[r2SCAN] Ta₃WO₈ [No. 65]: DOS near EF (about ±0.4 eV) = 0.396 states/eV per atom
[MACE-MPA-0+D3(BJ) (machine-learned potential)] ordered In₀.₅GaAl₀.₅O₃ [No. 146], R3-type order, 46% pairs of dissimilar atoms: cell volume per atom = 10.2 Å³ per atom
[revPBE] Ti₂MnOs [No. 225], at a pressure of 1.5 GPa: magnetic moment per atom = 0.11 μB per atom
[PBE] As₈Se₉ [No. 166] (remark: doubtful: it includes the strain energy of another functional's geometry): formation enthalpy = -0.10 eV/atom
[PBE+D3(BJ)] ordered Mg₀.₂₅Zn₀.₇₅O [No. 156], under biaxial strain of -2.4% in the (0001) plane: directional harmonic mean hole mass ⟨1/mh*⟩⁻¹ = 0.705 m0
[r2SCAN] CrAsO₄ [No. 63] (remark: not the ground state): theoretical density = 4.740 g/cm^3, average nearest-neighbor distance = 1.739 Å, lattice constant a = 5.385 Å, b = 8.072 Å, c-axis length = 6.154 Å, average distance from the As site to its 4 nearest neighbors = 1.706 Å
[rev-vdW-DF2] HfSiN₂O [No. 9] (remark: doubtful): directional harmonic mean hole mass ⟨1/mh*⟩⁻¹ = 1.892 m0
[PET-MAD-S 1.6 (machine-learned potential)] orthorhombic Ni₂Ge, under biaxial strain of -0.75% in the (001) plane: E_strained − E_unstrained = 0.799 meV per atom, average in-plane normal stress (+ tensile, − compressive) = -1.509 GPa